According to r2SCAN + Kubo-Greenwood on PBEsol geometries, cobalt atoms randomly occupying aluminum lattice sites in cubic CoAl (cobalt aluminide) (#221) (24% of Al sites or 11.8 defects per 100 total sites, initial magnetic moments parallel, no phonons, isotropic average) (remark: not checked against measurements; functionals differ widely on it; this functional tends to overestimate metals' moments) has a residual resistivity of one spin channel alone (spin parallel to the starting moments) of 51 μΩ cm and a residual resistivity of one spin channel alone (spin antiparallel to the starting moments) of 2000 μΩ cm.
At the LDA + Kubo-Greenwood on PBEsol geometries level, Co65Al35 in the amorphous state (melt-quenched, begun with parallel moments, atoms at rest) (remark: the same calculation in PBEsol missed its lab check on glasses; one sample is partly crystalline; a learned potential made the glass) shows a residual resistivity of one spin channel alone (spin parallel to the starting moments) of 200 μΩ cm and a residual resistivity of one spin channel alone (spin antiparallel to the starting moments) of 300 μΩ cm.